optB88-vdW//r2SCAN+rVV10 run on a-SiO2 slab with 4.1 surface OH per nm², reaction Mo(CO)6 → Mo(CO)5* + CO at a full inhibitor layer of pivalic acid (bound by tBuCOOH + OH* → C5H9O2* + H2O; 2.8 per nm²), 1.45 nm² cell (remark: not checked against measurements; one patch of a glass that a learned potential made; the slab has a lower form) finished: TS energy relative to separated reactants = 1.23 eV, reaction barrier from the adsorbed state = 1.97 eV, shift of the transition-state energy by the inhibitor, inhibited less uninhibited surface, each at its best site = 1.09 eV, reaction energy with the products still adsorbed, referenced to the separated reactants = 0.90 eV, ΔE_rxn (separated reactants → separated products) = 1.20 eV